With DFT-PBEsol, we obtain for a scandium-on-titanium substitution (14-fold site) in Ni3Ti5 in P4/mmm, #123 (1 of 20 replaced) a ΔE_sub of 0.27 eV. Calculations on an indium-on-gallium substitution (site 3 of 3) in AlGa3NP3 in Pmm2, #25 (1 of 12 replaced) with DFT-PBEsol yield a ΔE_sub of 0.77 eV. With DFT-HSE06, we obtain for an yttrium-on-platinum substitution in Pt2W in Immm, #71 (1 of 18 replaced) a ΔE_sub of 2.18 eV. With PET-OMat-S (machine-learned potential), we obtain for an iodine-on-selenium substitution (next to 3 Cd and 3 Pb) in CdPb4Se2Te3 in Cm, #8 (1 of 6 replaced) a ΔE_sub of -0.03 eV. With DFT-r2SCAN, we obtain for P substituting for C (next to 6 Ta) in Ta4VC5 in I4/mmm (1 in 25) (remark: doubtful: the cells may differ in a second way, such as a distortion that only some of them made, so their differences needn't come from the stated change) a ΔE_sub of 2.24 eV. With DFT (LDA), we obtain for W substituting for Cr in MoCr4Pt in F-43m (1 in 16) (remark: doubtful: it includes the strain energy of another functional's geometry) a ΔE_sub of 0.69 eV. Calculations on Mg substituting for Cu in Cu2HgSnS2Te2 in C2 (1 in 8) with r²SCAN+SOC (remark: doubtful: it includes the strain energy of another functional's geometry) yield a ΔE_sub of -1.34 eV. Calculations on an indium-on-thallium substitution in TlKTe2 in I4/mcm, #140 (1 of 8 replaced) with DFT-PBEsol (remark: doubtful: it includes the strain energy of another functional's geometry) yield a ΔE_sub of -0.70 eV.